First-principles data

Formula & System & Method & Remark & ¹⁷O NMR quadrupolar coupling parameter C_Q [MHz] \\
\hline
amorphous InGaZnO4 of low density (4.75 g/cm³) & O atom (bonded to 2 In, 1 Ga and 1 Zn; 3.20 Å from the defect) at interstitial H (charge +1; as a hydroxyl; nearest metals Zn at 2.5 Å, In at 2.6 Å, Zn at 2.6 Å, In at 2.8 Å and In at 3.0 Å) & LAK on r²SCAN geometries & such values missed their lab check; a learned potential made the glass & -1.61 \\